At the rev-vdW-DF2 level, Mn diffusion along the coincidence interface of Cu(111) with two sheets of 2H-MoS2 (matched at 19:12 surface cells, rotated by 6.6°, MoS2 strained by -0.2% and -0.2%) (remark: the same calculation in r2SCAN missed its lab check; an idealized interface) shows a segregation energy from its most stable site in bulk Cu (negative if bound) of -0.05 eV.

At the r2SCAN level, Zn diffusion along the Σ13 (320)[001] symmetric tilt grain boundary in fcc Cu (remark: this method missed its lab check) shows a segregation energy from its most stable site in bulk Cu (negative if bound) of -0.18 eV.

At the RPBE level, Ti diffusion along the Cu(111)/Si-terminated 3C-SiC(111) coincidence interface (13:9 surface unit cells, twist angle 13.9°, in-plane strain in SiC of -1.4% and -1.4%) (remark: the same calculation in r2SCAN missed its lab check; an idealized interface) shows a segregation energy from its most stable site in bulk Cu (negative if bound) of -0.88 eV.

According to r2SCAN, Mn diffusion along the coincidence interface of Cu(111) with bcc Ta(110) (matched at 14:10 surface cells, rotated by 10.2°, Ta strained by 3.1% and -2.7%) (remark: this method missed its lab check; an idealized interface) has a segregation energy from its most stable site in bulk Cu (negative if bound) of -0.10 eV.

At the RPBE level, Mn diffusion along the coincidence interface of Cu(111) with N-terminated wurtzite AlN(000-1) (matched at 13:9 surface cells, rotated by 13.9°, AlN strained by -2.2% and -2.2%) (remark: the same calculation in r2SCAN missed its lab check; an idealized interface; may depend on the cell's width; the cell's two interfaces act on each other across the thin layer) shows a segregation energy from its most stable site in bulk Cu (negative if bound) of -0.77 eV.

According to RPBE+D4, Mg diffusion along the coincidence interface of Cu(111) with two sheets of graphene (surface cell ratio 12:13, relative rotation 16.1°, residual graphene strain -1.5% / -1.5%) (remark: the same calculation in r2SCAN missed its lab check; an idealized interface; its electronic state is unsure; its dispersion energy is unsure) has a segregation energy from its most stable site in bulk Cu (negative if bound) of -1.08 eV.

At the r2SCAN level, diffusion of F along the Cu(111)–Ru(0001) coincidence boundary (13:12 surface unit cells, twist angle 16.1°, in-plane strain in Ru of -2.7% and -2.7%) (remark: this method missed its lab check; an idealized interface) shows a segregation energy from its most stable site in bulk Cu (negative if bound) of -0.52 eV.

At the r2SCAN level, diffusion of Ag along the Cu(111)–Ti(0001) coincidence boundary (4:3 surface unit cells, twist angle 30°, in-plane strain in Ti of -0.6% and -0.6%) (remark: this method missed its lab check; an idealized interface; may depend on the cell's width) shows a segregation energy from its most stable site in bulk Cu (negative if bound) of -0.07 eV.

According to r2SCAN, N interface diffusion at the Cu(111) ∥ β-Si3N4(0001) CSL interface (9:1 surface unit cells, twist angle 0°, in-plane strain in Si3N4 of -0.3% and -0.3%) (remark: this method missed its lab check; an idealized interface) has a segregation energy from its most stable site in bulk Cu (negative if bound) of -1.94 eV.